alpha-CsPbI3 (space group Pm-3m) | r2SCAN | electronic permittivity by r2SCAN 5.39